| compound | system | theory | remark | result |
|---|---|---|---|---|
| bare TiN(100) slab | reaction [C4H9S]* + InCp → C5H5* + [C4H9S]In (InCp = (cyclopentadienyl)indium) at a full inhibitor layer of butanethiol (bound by BuSH → C4H9S* + ½ H2; 5.6 per nm²), lateral cell area: 1.78 nm² | r²SCAN+rVV10 | not checked against measurements; from a constrained structure, not a true saddle; the reference layer relaxed to a lower form | transition-state energy relative to the separated reactants 3.33 eV; reaction barrier from the adsorbed state 3.60 eV |
| bare Ru(0001) | reaction HfCp(NMe2)3 → C11H22HfN3* + H* (by C-H scission; HfCp(NMe2)3 = (cyclopentadienyl)tris(dimethylamido)hafnium) at a full inhibitor layer of benzenethiol (bound by PhSH → C6H5S* + ½ H2; 1.9 per nm²), less one molecule per cell,, 1.57 nm² cell | r²SCAN+rVV10 | not checked against measurements; an unconfirmed saddle; the inhibitors move aside, over an unknown barrier | transition-state energy relative to the separated reactants -1.77 eV; reaction barrier from the adsorbed state 0.43 eV; change in transition-state energy due to the inhibitor (inhibited − uninhibited, most favorable site on each) 1.29 eV |
| bare W(110) surface | reaction AlMe2(OiPr) → AlMe(OiPr)* + Me* (AlMe2(OiPr) = isopropoxodimethylaluminium) at a full inhibitor layer of aniline (bound by aniline → C6H6N* + ½ H2; 2.7 per nm²), lateral cell area: 1.48 nm² | rev-vdW-DF2//r²SCAN+rVV10 | not checked against measurements; an unconfirmed saddle; the inhibitors move aside, over an unknown barrier; the top may be a constrained point on the way into the layer | transition-state energy relative to the separated reactants 0.06 eV; reaction barrier from the adsorbed state 1.12 eV; change in transition-state energy due to the inhibitor (inhibited − uninhibited, most favorable site on each) 2.61 eV |
| amorphous HfO2 with 6.7 OH per nm², carrying the product of O-H* + Ru(dmpd)2 → O-Ru(dmpd)* + Hdmpd | reaction Ru(dmpd)* + H2 → RuH* + Hdmpd, 1.19 nm² cell | HSE06-D3(BJ)//r²SCAN+rVV10 | not checked against measurements; one patch of a glass that a learned potential made; the precursor's own reaction is doubtful; the reference surface relaxed to a lower form | transition-state energy relative to the separated reactants 0.02 eV; reaction energy from the separated reactants to the adsorbed products -0.19 eV |